Compound & Symmetry & Case & Method & Remark & Result \\
\hline
α-cristobalite SiO2(101) with 4.9 NH2 per nm² & - & band of the twist of NH2 bonded to Hf and Si (the higher in wavenumber of 2 such; one mode per cell) at the reacting site after the step N-H* + HfCl4 → N-HfCl3* + HCl, 1.6 nm² cell & GGA-PBEsol & such values missed their lab check in r2SCAN+rVV10; one of several forms of this termination; the product may have lower forms & harmonic wavenumber 981 cm^-1 \\
bare W(110) & - & band of the in-plane vibration of H bonded to three W (mixed with the up-and-down vibration of H bonded to three W; the higher in wavenumber of 2 such; one mode per cell) at the reacting site before the step Cl* + H* → HCl (earlier: HCl dissociates at a bond to H), 1.1 nm² cell & GGA-PBEsol & such values missed their lab check in r2SCAN+rVV10 & harmonic wavenumber 896 cm^-1 \\
H-covered Ge(001)-2×1, with its top layer of Si & - & band of the rock of SiH2 bonded to two Ge (2 modes per cell) at the reacting site before the step H* + H* → H2(g) (with both atoms from the first of two neighbouring top atoms that aren't dimerised (SiH-H and SiH-H); each site atom also has an outer H), simulation cell of 2.6 nm² & rev-vdW-DF2 & - & intensity-weighted harmonic frequency ΣI_iω_i/ΣI_i 353 cm^-1 \\
silicon & - & As–N defect pair (As$_{\mathrm{Si}}$–N$_{\mathrm{i}}$), charge 0, Cs symmetry, local vibrational mode: the 3rd highest of 3 & HSE06 at r²SCAN's lattice & - & harmonic vibrational frequency (64-site supercell, single k-point) 586 cm^-1 \\
β-silicon nitride & P6$_{3}$/m & Si self-interstitial (Si$_{\mathrm{i}}$), charge +3, Cs symmetry, local vibrational mode: the 2nd highest of 2 found about its light atoms, mostly of atoms other than the defect's Si, in a phonon gap & PBEsol at r²SCAN's lattice & its lab check passed, but had no case like this; further local modes may be missing; may lie within the host's longitudinal optical band & harmonic wavenumber 751 cm^-1 \\
monoclinic hafnium oxide & P2$_{1}$/c & Si–Sn defect pair (SiHf–SnHf), charge +1, C1 symmetry, local vibrational mode: the 3rd highest of 3, mainly a stretch of O-Si & HSE06 at r²SCAN's lattice & its lab check passed, but had no case like this; may lie within the host's longitudinal optical band & harmonic wavenumber 879 cm^-1 \\
Si0.5Ge0.5(100), with OH on each dimer's Si and H on its Ge, on alternate sides of the row & - & band of the bend of GeH bonded to three Si (mixed with the bend of GeH bonded to two Ge and Si; 2 modes per cell), simulation cell of 1.2 nm² & r²SCAN+rVV10 & one random arrangement of the alloy & intensity-weighted harmonic frequency ΣI_iω_i/ΣI_i 562 cm^-1; harmonic frequency ω of the deuterated analog (D for H) 403 cm^-1 \\
gaseous SbI3⁻ & - & doublet, anion of: antimony triiodide & ωB97X-D3(BJ) & - & harmonic wavenumber of normal mode 1 of 6 in order of increasing frequency 13 cm^-1; harmonic wavenumber of normal mode 2 of 6 in order of increasing frequency 43 cm^-1; harmonic wavenumber of normal mode 3 of 6 in order of increasing frequency 60 cm^-1; harmonic wavenumber of normal mode 4 of 6 in order of increasing frequency 117 cm^-1; harmonic wavenumber of normal mode 5 of 6 in order of increasing frequency 140 cm^-1; harmonic wavenumber of normal mode 6 of 6 in order of increasing frequency 213 cm^-1 \\
magnesium oxide & - & B–F defect pair (BMg–FO), charge +1, Cs symmetry, local vibrational mode: the highest of 3, mainly a stretch of O-B & PBEsol at r²SCAN's lattice & its lab check passed, but had no case like this & harmonic wavenumber 816 cm^-1 \\
(10$\bar{1}$0) surface of AlN with one NH$_{2}$ group bonded to each outermost aluminum and one hydrogen atom to each outermost nitrogen & - & band of the symmetric N-H stretch of weakly hydrogen-bonded NH2 bonded to Al (3 modes per cell) at the reacting site after the step N-H* + HfCl4 → N-HfCl3* + HCl, simulation cell of 0.9 nm² & GGA-PBEsol & the product may have lower forms & intensity-weighted harmonic frequency ΣI_iω_i/ΣI_i 3354 cm^-1 \\
4H-silicon carbide & - & Si–O defect pair (Si$_{\mathrm{C}}$–O$_{\mathrm{i}}$), 4H polytype, charge 0, C1 symmetry, further mode above the host's phonon bands: the only one, largest on a C with 4 Si and 1 O as neighbours & r²SCAN & the structure changed as it relaxed & harmonic wavenumber 1009 cm^-1 \\
gaseous TiClBr2 & - & name: dibromochlorotitanium & ωB97X-D3(BJ) & - & harmonic wavenumber of normal mode 1 of 6 in order of increasing frequency 67 cm^-1; harmonic wavenumber of normal mode 2 of 6 in order of increasing frequency 76 cm^-1; harmonic wavenumber of normal mode 3 of 6 in order of increasing frequency 82 cm^-1; harmonic wavenumber of normal mode 4 of 6 in order of increasing frequency 269 cm^-1; harmonic wavenumber of normal mode 5 of 6 in order of increasing frequency 415 cm^-1; harmonic wavenumber of normal mode 6 of 6 in order of increasing frequency 493 cm^-1 \\
gaseous VO2 & - & name: vanadium dioxide & ωB97X-D3(BJ) & - & harmonic wavenumber of normal mode 1 of 3 in order of increasing frequency 285 cm^-1; harmonic wavenumber of normal mode 2 of 3 in order of increasing frequency 1036 cm^-1; harmonic wavenumber of normal mode 3 of 3 in order of increasing frequency 1075 cm^-1 \\
alpha-Al2O3 & R-3c & Zr on Al's site next to interstitial H, charge -2, C3 symmetry, local vibrational mode: the 2nd highest of 2, a bend or wag of H across its bonds to Al and Zr, 2-fold degenerate & r²SCAN & - & harmonic wavenumber 1151 cm^-1 \\
gaseous Li(OH)⁺ & - & doublet, cation of: hydroxolithium & ωB97X-D3(BJ) & - & harmonic wavenumber of normal mode 1 of 3 in order of increasing frequency 208 cm^-1; harmonic wavenumber of normal mode 2 of 3 in order of increasing frequency 478 cm^-1; harmonic wavenumber of normal mode 3 of 3 in order of increasing frequency 3720 cm^-1 \\
gallium nitride & - & Ge–N defect pair (Ge$_{\mathrm{Ga}}$–N$_{\mathrm{i}}$), charge 0, Cs symmetry, local vibrational mode: the 4th highest of 5, in a phonon gap & r²SCAN & its lab check passed, but had no case like this & harmonic wavenumber 483 cm^-1; harmonic vibrational frequency with the defect's ¹⁴N replaced by ¹⁵N 477 cm^-1; harmonic vibrational wavenumber after ¹⁴N → ¹⁵N isotopic substitution of one N atom 1.43 Å from the defect's N 478 cm^-1 \\
gaseous RuO(OH) & - & name: hydroxooxoruthenium & ωB97X-D3(BJ) & a ground state's spin is unsure & harmonic wavenumber of normal mode 1 of 6 in order of increasing frequency 141 cm^-1; harmonic wavenumber of normal mode 2 of 6 in order of increasing frequency 416 cm^-1; harmonic wavenumber of normal mode 3 of 6 in order of increasing frequency 516 cm^-1; harmonic wavenumber of normal mode 4 of 6 in order of increasing frequency 742 cm^-1; harmonic wavenumber of normal mode 5 of 6 in order of increasing frequency 1101 cm^-1; harmonic wavenumber of normal mode 6 of 6 in order of increasing frequency 3957 cm^-1 \\
HfZrO4 & Pc & vacancy of O next to interstitial H, polar orthorhombic phase, Hf and Zr in alternate (001) planes, charge -1, at a 4-fold site of O, C1 symmetry, local vibrational mode: the 2nd highest of 2 & r²SCAN & - & harmonic wavenumber 1130 cm^-1; harmonic frequency with the defect's H replaced by D 819 cm^-1 \\